Calculated properties

We ran PET-MAD-S 1.6+D3(BJ) (machine-learned potential) on trigonal ordered InTe₀.₂₅Se₀.₂₅S₀.₅ (P3m1, No. 156) and found that its frequency of the lowest Γ-point optical mode (negative values denote imaginary frequencies) is 19.07 cm-1. We ran DFT (PBEsol) on O3-NaScO₂ (+4.5% biaxial strain in the (0001) plane) and found that its static dielectric constant κ is 24.3. When tetragonal ordered Sn₀.₅Ge₀.₂₅Si₀.₂₅O₂ (I-4, No. 82) is calculated with DFT (PBE), the electron band mass is 0.20 mₑ. When monoclinic Ti₃Ni₃Al₂ (Pm, No. 6) (-2% uniaxial strain along [001]) is calculated with MEAM (force field), the strain energy is 3.687 meV/atom and the axial stress under uniaxial loading (tensile positive) is -4.277 GPa. We ran r2SCAN+rVV10 on cubic TiNbMo₂ (Fm-3m, No. 225) and found that its electronic DOS in a window of about ±0.2 eV centered on the Fermi energy is 1.107 states/eV per atom and its mean Fermi speed is 5.143 10⁵ m/s. When CoFe2 (Fmmm) is calculated with DFT (PBE), the net spin moment is 2.28 μB per atom. When NbWV2O8 (Cmm2) (+2.4% biaxial strain in the (100) plane) is calculated with WC, the net spin moment is 0.24 μB per atom. We ran mBJ on tetragonal PbH₂GeO₄ (I-42d, No. 122) and found that its electron band mass is 1.81 mₑ. When trigonal SrSn₂Si₂ (P-3m1, No. 164) is calculated with PET-OMat-S (machine-learned potential), the formation energy per atom is -0.13 eV per atom. When monoclinic CoGe is calculated with DFT-LDA, the formation energy per atom is -0.24 eV per atom. We ran PET-OMat-S (machine-learned potential) on triclinic ordered ZnSe₀.₅Te₀.₅ (P1, No. 1) and found that its volume is 26.6 A^3/atom. When trigonal K₁₄MnNiO₉ (P3, No. 143) is calculated with r2SCAN meta-GGA, the max. atomic spin moment m_s is 4.390 μ_B.